Calculated properties

With r2SCAN, we obtain for the (110) surface of UOsB4 (space group Cmmm) (ending in 2 B over U) a moment within spheres of topmost atoms (U) of 1.77 μB.
With r²SCAN+U, we obtain for the (10-10) surface of 2H-AgFeO2 (space group P63/mmc) (ending in AgO2 over 2 Fe) a moment within spheres of topmost atoms (Fe) of 3.87 μB.
Calculations on a (001) slab of Fe2ErSi2 (space group #139) (top layer half a layer of Er, then Si) with r2SCAN (remark: 4f moments left out) yield a moment within spheres of topmost atoms (Fe) of 2.51 μB.
Calculations on a (001) slab of SnEu (space group #63) (top layer SnEu, then SnEu) with r2SCAN yield a moment within spheres of topmost atoms (Eu) of 6.92 μB.